DFT results

[r²SCAN] tetragonal Bi4Au5 (I4/mmm): unscreened plasma energy of the conduction electrons = 5.10 eV, minimum principal-axis bare plasma energy ħω_p,min = 4.56 eV, first (lowest) plasmon energy = 11.23 eV, plasmonic figure of merit −ε′/ε″ at 633 nm = 0.36, solar absorptivity of the opaque material = 32 %, luminous transmittance of a 10 nm thick film = 16 %
[r²SCAN+rVV10] Sr2GaO3Br (P4/nmm): effective mass of electrons in the (001) plane = 0.31 m₀, c-axis electron effective mass = 0.82 m₀